First-principles data

Formula; Symmetry; System; Functional; Remark; Phonon frequency at the scattering resonance [THz]
4H-silicon carbide; P63mc; Na-for-Si substitution (Na_Si), -3 charged defect on a quasi-cubic Si site of the 4H lattice; PBEsol (partly with r2SCAN force constants) + T-matrix; "not checked against measurements; the defect's scattering is probably a little low; a weak resonance can come from the cell's size; from a small supercell, whose images affect the defect strongly"; 5.7
cubic diamond (carbon); -; substitutional Ge dopant (Ge_C), electrically neutral; r2SCAN + T-matrix; not checked against measurements; 8.7